crystal  space group  method  remark  excess enthalpy over a mechanical mixture of C2/m Zr2CN and C2/m Hf2CN [meV atom⁻¹]
Hf4Zr2C3N3  C2/m  DFT-PBE  doubtful: it includes the strain energy of another functional's geometry  3.455